According to PBEsol on r2SCAN geometries, Ge impurity in NbSi$_2$ (P6$_2$22, no. 180) (Δμ$_i$ ≤ 0 and vacancy E$_f$ ≥ 0 as the only bounds on the rich limits, no limits from other compounds) (remark: the same calculation in r2SCAN missed its lab check) has an equilibrium E$_a$ for Si-vacancy-assisted diffusion from the ground-state site, Nb-rich of 2.45 eV and an equilibrium E$_a$ for Si-vacancy-assisted diffusion from the ground-state site, Si-rich of 3.44 eV.